{"formula": "baddeleyite-type HfO2", "case": "Mg_Hf-W_Hf, charge -1, spin 1/2, about C1 symmetry, nucleus: W with 7 O at 1.86 to 2.22 Å, part of the defect and with the most spin", "xc": "DD-PBE0 on HSE06 geometries", "remark": "transition-metal guests' couplings missed their lab check; much of the isotropic part may be the PAW potential's error; the PAW potential made test molecules' isotropic parts too large; the orbital term is left out, and may be large; the isotropic part lacks core polarization", "isotropic hyperfine parameter a for ¹⁸³W [MHz]": -193}
{"formula": "ordered Hf0.5Zr0.5O2", "sg": "#7", "case": "W_Hf-H_i, polar orthorhombic phase, Hf and Zr in alternate (001) planes, charge -1, spin 1, about C1 symmetry, nucleus: W with 1 H at 1.70 Å and 6 O at 2.05 to 2.20 Å, part of the defect and with the most spin", "xc": "HSE06", "remark": "transition-metal guests' couplings missed their lab check; much of the isotropic part may be the PAW potential's error; the PAW potential made test molecules' isotropic parts too large; the orbital term is left out, and may be large; the isotropic part lacks core polarization; in a test radical the isotropic part was over 25% off the all-electron value", "isotropic hyperfine parameter a for ¹⁸³W [MHz]": -157}
{"formula": "C", "sg": "#227", "case": "W_C defect, charge +1, spin 1/2, about D2d symmetry, nucleus: W with 12 C at 1.86 to 2.60 Å, part of the defect and with the most spin", "xc": "DD-PBE0 on HSE06 geometries", "remark": "transition-metal guests' couplings missed their lab check; much of the isotropic part may be the PAW potential's error; the PAW potential made test molecules' isotropic parts too large; the orbital term is left out, and may be large; the isotropic part lacks core polarization", "isotropic hyperfine parameter a for ¹⁸³W [MHz]": -88.4}